First-principles data

Task: estimate the DFT (PBE) result for FeGa<sub>2</sub>Te<sub>4</sub> (space group P-42m, tetragonal) (at 1.5 GPa).
Answer: lattice constant a 5.903 Å, lattice constant c 6.001 Å, density 5.604 g/cm³, mean distance to the nearest neighbour 2.607 Å, shortest distance from Te to its first shell of neighbours 2.585 Å and longest distance from Te to its first shell of neighbours 2.662 Å

Task: estimate the r2SCAN meta-GGA result for Ir<sub>2</sub>MgSi (space group Fm-3m, cubic).
Answer: lowest optical phonon at the zone centre (negative if imaginary) 161.0 cm⁻¹

Task: estimate the r2SCAN meta-GGA result for Ga<sub>7</sub>Pd<sub>3</sub> (space group Im-3m, cubic).
Answer: lattice constant a 8.780 Å, density 7.924 g/cm³ and mean distance to the nearest neighbour 2.579 Å
Experiment gives it a = 8.76 Å (Ir3Sn7 type).

Task: estimate the DFT (PBEsol) result for BaO<sub>6</sub>Sb<sub>2</sub> (space group P-31m, trigonal).
Answer: computed smallest direct gap 3.156 eV